Computed values

| Compound | Space group | Case | Functional | d$_{min}$(B–As) at peak stress (neighbor pairs of the unstrained lattice) [Å] | Longest B-As distance at maximum stress among pairs that are neighbours in the undeformed lattice [Å] |
|---|---|---|---|---|---|
| boron arsenide | No. 216 | [100] tensile test at a constant confining pressure of 4 GPa, other stresses relaxed, stress and strain measured from the hydrostatically compressed state | r2SCAN meta-GGA | 2.27 | 2.27 |